DFT results

- polar orthorhombic (Pca2_1) ZrO$_{2}$, Al on 6.25% of cation sites, compensating O vacancies on 1.56% of O sites, uncompensated O vacancies on 1.56% of O sites, stress-free, one quasi-random Zr30Al2O62 cell: DFT (r2SCAN) (remark: not checked against measurements) a 5.265 Å, lattice parameter b 5.048 Å, cell length c 5.070 Å
- polar orthorhombic (Pca21) HfO2 with Gd on 12.5% of the cation sites and Ta on 12.5% of the cation sites, stress-free, one quasi-random Hf24Gd4Ta4O64 cell: DFT (r2SCAN) (remark: not checked against measurements) a 5.276 Å, lattice parameter b 5.067 Å, cell length c 5.096 Å
- wurtzite AlN with B on 12.5% of the cation sites, stress-free, one quasi-random Al42B6N48 cell: DFT (r2SCAN) (remark: not checked against measurements) a 3.043 Å, cell length c 4.883 Å
- HfO$_{2}$ (polar orthorhombic Pca2₁) doped with Sr on 6.25% of the cation sublattice and charge-balanced by vacancies on 3.12% of O sites, (111) film at +2% biaxial strain, one quasi-random Hf30Sr2O62 cell: DFT (r2SCAN) (remark: not checked against measurements; the polar phase is strongly distorted) a 5.271 Å, lattice parameter b 5.083 Å, cell length c 5.150 Å
- rock salt ZnO with Cd on 25% of the cation sites, stress-free, one quasi-random Zn36Cd12O48 cell: DFT (LDA) (remark: not checked against measurements) a 4.332 Å
- hexagonal yttrium nickel boride YNi$_{4}$B [P6/mmm, #191]: RPBE lattice constant a 5.0333 Å, cell length c 7.0175 Å
- hexagonal Lu-Pd-In compound LuPdIn [P$\bar{6}$2m, #189]: DFT (r2SCAN) lattice constant a 7.660 Å, cell length c 3.6787 Å; vs expt.: a = 7.629, c = 3.684 Å (Fe2P type)
- the 180° domain wall on (11-20) in wurtzite Al0.750Ga0.250N, the armchair inversion boundary, one random arrangement of 240 sites: r²SCAN+rVV10 single-domain lattice constant a 3.121 Å, single-domain lattice parameter c 5.030 Å